Meep, on r2SCAN+rVV10 with the gap of HSE06 run on LuHfIrPtSb2 [R3m, rhombohedral], gap: HSE06, wavelength: 273, period: 100, width: 30, height: 150 finished: wire grid polarizer contrast ratio at 273 nm = 42.8 dB, transmission of the wire grid at 273 nm = 46 %
r2SCAN with the gap of HSE06, with independent particles run on HgGe5Si2SbAs [P3m1, trigonal] finished: k_film(365 nm) = 2.05, real part of the film's complex refractive index at 365 nm = 4.10
r2SCAN run on VO (vanadium monoxide) [Pm-3m, cubic] finished: D_calc = 5.62 g cm⁻³, ΔE vs. competing phases = 67 meV/atom, cohesive energy (E_coh) = 5.95 eV/atom, DOS at the Fermi level = 0.49 per eV per atom; vs expt.: VO (Fm-3m): cohesive energy 1195 kJ/mol (heats of formation); VO (rock-salt, Fm-3m): density 5.55 g/cm³ (298 K, highly defective lattice with vacancies, pyknometry)
r2SCAN run on BaSnGe [Pnma, orthorhombic], (210) surface finished: surface energy σ = 0.40 J m-2
r2SCAN run on PrAc2RhO7 [Cmcm, orthorhombic] (remark: 4f moments left out; the magnetic order is undecided) finished: magnetic moment = 0.18 μB/atom
r2SCAN+rVV10 run on BeAl2Se4 [I-4, tetragonal], (102) surface finished: surface energy σ = 0.77 J m-2
r2SCAN+D4 run on WMo6 [R-3m, rhombohedral], (11-20) surface finished: vacuum work function = 4.56 eV
r2SCAN run on Zr3GeO8 [I-42m, tetragonal] finished: DOS effective mass of electrons mde = 2.82 mₑ, density of states effective mass of holes mdh = 4.11 mₑ, smallest splitting between the lowest and next conduction bands near the conduction band minimum = 0.00 eV, lightest principal electron mass = 1.17 mₑ, electron effective mass in the heaviest direction = 3.78 mₑ, energy separation between the CBM and the opposite-spin conduction band edge = 0.00 eV
r2SCAN+rVV10 run on SrZn(CN2)2 [Pnma, orthorhombic] finished: computed bandgap = 3.44 eV
r2SCAN run on Na7Sr8Mg9 [P-3m1, trigonal] finished: average volume per atom = 35.7 Å3/atom
r2SCAN run on NiMn4N5 [I4/m, tetragonal] finished: elastic shear modulus = 138 GPa, Young's modulus = 345 GPa
r2SCAN+U run on K5CuO2(O2) [Cc, monoclinic], (100) surface (remark: may be polar) finished: surface energy σ = 0.39 J m-2
HSE06 run on chalcopyrite CdSiSb2 finished: computed bandgap = 0.88 eV
r2SCAN run on Ag4SO4 [I-42m] finished: average volume per atom = 15.4 Å3/atom
r2SCAN run on W3Tc [Fm-3m, cubic] finished: formation energy = 0.05 eV/atom
r2SCAN run on CuAl4As2 [R-3m] finished: average volume per atom = 20.0 Å3/atom
r2SCAN run on CdZnSb4 [P212121], (013) surface finished: surface energy σ = 0.41 J m-2
r2SCAN+U run on Cu3Ta7O19 [P63/m] finished: average volume per atom = 11.7 Å3/atom
r2SCAN+rVV10 run on BiScGe2Te6 [R3, rhombohedral] finished: K0 = 26 GPa
HSE06 run on CaYbSi [F-43m, cubic] finished: computed Eg (direct) = 0.63 eV
r2SCAN+rVV10, from the Fermi surface run on LiSr2As [R3m, rhombohedral] finished: mean free-carrier plasma frequency ωpl = 0.32 eV
r2SCAN run on Fe4CoNi [P3m1, trigonal] finished: maximum local moment m_max = 3.06 Bohr magnetons, volume magnetization μ0M = 2.39 T, absolute DOS spin polarization at EF = 62 %, energy change from FM to the most stable non-FM ordering = 128 meV per magnetic atom
HSE06 run on CsMgF3 (cesium magnesium fluoride) [P6_3/mmc, hexagonal] finished: computed Eg (direct) = 9.07 eV, D_calc = 4.59 g cm⁻³, ΔE vs. competing phases = 24 meV/atom
r2SCAN+rVV10 run on Al3SbTe3 [Pmm2, orthorhombic] finished: computed bandgap = 1.11 eV
perturbation theory (r2SCAN) run on Ca6Sn2NF [Fm-3m, cubic] finished: clamped-ion permittivity ε∞ used for AMSET transport calculations = 14.4
r2SCAN run on Co4Pt5 [I4/mmm, tetragonal] finished: maximum local moment m_max = 2.19 Bohr magnetons, volume magnetization μ0M = 0.96 T, absolute DOS spin polarization at EF = 42 %, energy change from FM to the most stable non-FM ordering = 94 meV per magnetic atom
r2SCAN run on Cu4Be3Zn [P4/mmm] finished: average volume per atom = 10.3 Å3/atom
r2SCAN, by a search for non-collinear orders run on hexagonal Mn3Ge [P6_3/mmc, hexagonal] finished: total magnetization from a noncollinear calculation = 0.00 μB per formula unit
r2SCAN run on Ti2W3Re2Os [R-3m, rhombohedral], (02-21) surface finished: surface energy σ = 3.62 J m-2
the Bethe-Salpeter equation for an X-ray absorption spectrum (on r2SCAN's bands) run on zinc-blende beryllium sulfide [F-43m, cubic] finished: σ_abs at the first S K-edge XAS peak (BSE) = 0.29 Mb
r2SCAN run on VCoSi [F-43m, cubic] finished: formation energy = -0.53 eV/atom
r2SCAN+DMFT at 600 K, paramagnetic, with an assumed rate for phonons run on Sr3Ni2O6 [I4/mmm] finished: DMFT resistivity at 600 K = 442 μΩ·cm